{"formula": "Cs₄PoO₄", "sg": "P1̄", "xc": "r2SCAN+rVV10", "electrons per atom (filled shells, Cs 5p)": 5.9, "band centre from the valence band top (filled shells, Cs 5p) [eV]": -8.53, "electrons per atom (filled shells, Po 6p)": 2.0, "band centre from the valence band top (filled shells, Po 6p) [eV]": -4.01, "electrons per atom (filled shells, O 2p)": 5.2, "band centre from the valence band top (filled shells, O 2p) [eV]": -1.92}
{"formula": "WNi12Sn3", "sg": "P4/mmm", "xc": "r²SCAN", "electrons per atom (filled shells, Sn 5p)": 3.0, "band centre from the Fermi level (filled shells, Sn 5p) [eV]": -4.78}
{"formula": "LiSi2O2(AsO4)", "sg": "C2/c", "xc": "r²SCAN", "electrons per atom (filled shells, Si 3p)": 0.9, "band centre from the valence band top (filled shells, Si 3p) [eV]": -5.59, "electrons per atom (filled shells, As 4s)": 1.5, "band centre from the valence band top (filled shells, As 4s) [eV]": -7.05, "electrons per atom (filled shells, As 4p)": 1.6, "band centre from the valence band top (filled shells, As 4p) [eV]": -4.60}
{"formula": "MnTi₄(PO₄)₆", "sg": "R3̄", "xc": "r2SCAN+U", "electrons per atom (filled shells, O 2p)": 5.0, "band centre from the valence band top (filled shells, O 2p) [eV]": -3.16}
{"formula": "CuAg₂Au₈", "sg": "C2/m", "xc": "r²SCAN", "electrons per atom (filled shells, Cu 3d)": 9.8, "band centre from the Fermi level (filled shells, Cu 3d) [eV]": -2.28, "electrons per atom (filled shells, Ag 4d)": 9.9, "band centre from the Fermi level (filled shells, Ag 4d) [eV]": -4.62, "electrons per atom (filled shells, Au 5d)": 9.8, "band centre from the Fermi level (filled shells, Au 5d) [eV]": -4.37}
{"formula": "YCo₂Si₄", "sg": "Pnma", "xc": "r²SCAN", "electrons per atom (filled shells, Y 4d)": 2.6, "band centre from the Fermi level (filled shells, Y 4d) [eV]": -3.58, "electrons per atom (filled shells, Co 3d)": 8.1, "band centre from the Fermi level (filled shells, Co 3d) [eV]": -2.16, "electrons per atom (filled shells, Si 3p)": 2.7, "band centre from the Fermi level (filled shells, Si 3p) [eV]": -4.20}
{"formula": "CaLaIn", "sg": "P6₃/mmc", "xc": "r²SCAN", "electrons per atom (filled shells, In 5p)": 2.7, "band centre from the Fermi level (filled shells, In 5p) [eV]": -1.20}
{"formula": "C₁₄H₃₂B₂CoO₁₈", "sg": "P1̄", "xc": "r2SCAN+rVV10", "electrons per atom (filled shells, Co 3d)": 7.2, "band centre from the valence band top (filled shells, Co 3d) [eV]": -1.76, "electrons per atom (filled shells, H 1s)": 0.4, "band centre from the valence band top (filled shells, H 1s) [eV]": -8.08, "electrons per atom (filled shells, B 2p)": 1.3, "band centre from the valence band top (filled shells, B 2p) [eV]": -6.11}
{"formula": "KBi₂SbO₆", "sg": "R3", "xc": "r²SCAN", "electrons per atom (filled shells, Sb 5s)": 0.7, "band centre from the valence band top (filled shells, Sb 5s) [eV]": -8.00, "electrons per atom (filled shells, Sb 5p)": 1.1, "band centre from the valence band top (filled shells, Sb 5p) [eV]": -4.72, "electrons per atom (filled shells, O 2p)": 5.0, "band centre from the valence band top (filled shells, O 2p) [eV]": -2.65}
{"formula": "Ba₇H₁₂At₂", "sg": "P6̄", "xc": "r²SCAN", "electrons per atom (filled shells, Ba 5p)": 6.0, "band centre from the valence band top (filled shells, Ba 5p) [eV]": -11.86, "electrons per atom (filled shells, H 1s)": 1.6, "band centre from the valence band top (filled shells, H 1s) [eV]": -1.02, "electrons per atom (filled shells, At 6p)": 5.7, "band centre from the valence band top (filled shells, At 6p) [eV]": -2.01}
{"formula": "ScPuBr₅", "sg": "P2₁/m", "xc": "r2SCAN+rVV10", "electrons per atom (filled shells, Sc 3d)": 1.6, "electrons per atom (filled shells, Pu 6d)": 1.7, "electrons per atom (filled shells, Pu 5f)": 5.6, "band centre from the valence band top (filled shells, Pu 5f) [eV]": -0.70, "electrons per atom (filled shells, Br 4p)": 5.3, "band centre from the valence band top (filled shells, Br 4p) [eV]": -4.53}
{"formula": "Ba₂AgGa₂", "sg": "C2/m", "xc": "r²SCAN", "electrons per atom (filled shells, Ba 5p)": 6.0, "band centre from the Fermi level (filled shells, Ba 5p) [eV]": -13.92, "electrons per atom (filled shells, Ag 4d)": 9.8, "band centre from the Fermi level (filled shells, Ag 4d) [eV]": -4.81, "electrons per atom (filled shells, Ga 4s)": 1.5, "band centre from the Fermi level (filled shells, Ga 4s) [eV]": -5.82}
{"formula": "TlLaP₂S₆", "sg": "P2₁/c", "xc": "r2SCAN+rVV10", "electrons per atom (filled shells, Tl 6s)": 2.0, "band centre from the valence band top (filled shells, Tl 6s) [eV]": -3.39, "electrons per atom (filled shells, Tl 6p)": 0.9, "electrons per atom (filled shells, La 5d)": 1.7, "electrons per atom (filled shells, La 4f)": 0.2, "band centre from the valence band top (filled shells, La 4f) [eV]": -1.41}
{"formula": "MgHfPdIn", "sg": "F4̄3m", "xc": "r²SCAN", "electrons per atom (filled shells, Hf 5d)": 3.2, "band centre from the Fermi level (filled shells, Hf 5d) [eV]": -2.43, "electrons per atom (filled shells, Pd 4d)": 9.3, "band centre from the Fermi level (filled shells, Pd 4d) [eV]": -3.54, "electrons per atom (filled shells, In 5s)": 1.3, "band centre from the Fermi level (filled shells, In 5s) [eV]": -6.49}
{"formula": "Mo₂Cr₄Al₃C₃", "sg": "C2/c", "xc": "r²SCAN", "electrons per atom (filled shells, Mo 4d)": 5.2, "band centre from the Fermi level (filled shells, Mo 4d) [eV]": -3.53, "electrons per atom (filled shells, Cr 3d)": 5.1, "band centre from the Fermi level (filled shells, Cr 3d) [eV]": -2.68, "electrons per atom (filled shells, Al 3p)": 2.2, "band centre from the Fermi level (filled shells, Al 3p) [eV]": -3.88}
{"formula": "LiPb₂InO₆", "sg": "R3", "xc": "r²SCAN", "electrons per atom (filled shells, Pb 6s)": 1.0, "band centre from the valence band top (filled shells, Pb 6s) [eV]": -6.48, "electrons per atom (filled shells, Pb 6p)": 0.9, "band centre from the valence band top (filled shells, Pb 6p) [eV]": -2.84, "electrons per atom (filled shells, In 5s)": 0.5, "band centre from the valence band top (filled shells, In 5s) [eV]": -4.21}
{"formula": "SnWF6", "sg": "C2/c", "xc": "r2SCAN+U", "electrons per atom (filled shells, F 2p)": 5.6, "band centre from the valence band top (filled shells, F 2p) [eV]": -5.24}
{"formula": "LuNiSi₃", "sg": "Cmmm", "xc": "r²SCAN", "electrons per atom (filled shells, Lu 5d)": 2.5, "band centre from the Fermi level (filled shells, Lu 5d) [eV]": -3.31, "electrons per atom (filled shells, Lu 4f)": 14, "band centre from the Fermi level (filled shells, Lu 4f) [eV]": -4.84, "electrons per atom (filled shells, Ni 3d)": 8.9, "band centre from the Fermi level (filled shells, Ni 3d) [eV]": -3.08}
{"formula": "TiCr₃Al₂C₂", "sg": "P3m1", "xc": "r²SCAN", "electrons per atom (filled shells, C 2p)": 3.2, "band centre from the Fermi level (filled shells, C 2p) [eV]": -4.64}
{"formula": "Y₂RuF₂", "sg": "I4/mmm", "xc": "r²SCAN", "electrons per atom (filled shells, Y 4d)": 1.6, "band centre from the Fermi level (filled shells, Y 4d) [eV]": -2.63, "electrons per atom (filled shells, Ru 4d)": 7.6, "band centre from the Fermi level (filled shells, Ru 4d) [eV]": -1.45, "electrons per atom (filled shells, F 2p)": 5.6, "band centre from the Fermi level (filled shells, F 2p) [eV]": -7.57}
{"formula": "Na4GaCl5", "sg": "C2/m", "xc": "r²SCAN", "electrons per atom (filled shells, Ga 4s)": 1.9, "band centre from the valence band top (filled shells, Ga 4s) [eV]": -2.51, "electrons per atom (filled shells, Ga 4p)": 0.9, "electrons per atom (filled shells, Cl 3p)": 5.7, "band centre from the valence band top (filled shells, Cl 3p) [eV]": -2.39}
{"formula": "Hg₃Ga₂I₂", "sg": "P2/m", "xc": "r2SCAN+rVV10", "electrons per atom (filled shells, Hg 5d)": 9.9, "band centre from the Fermi level (filled shells, Hg 5d) [eV]": -7.30, "electrons per atom (filled shells, Ga 4s)": 1.7, "band centre from the Fermi level (filled shells, Ga 4s) [eV]": -5.81, "electrons per atom (filled shells, Ga 4p)": 2.0, "electrons per atom (filled shells, I 5p)": 5.2}
{"formula": "Sc2Co2AgZn5", "sg": "P4/mbm", "xc": "r²SCAN", "electrons per atom (filled shells, Zn 3d)": 10, "band centre from the Fermi level (filled shells, Zn 3d) [eV]": -7.49}
{"formula": "La₂AuO₄", "sg": "Cmce", "xc": "r²SCAN", "electrons per atom (filled shells, O 2p)": 4.8, "band centre from the Fermi level (filled shells, O 2p) [eV]": -3.11}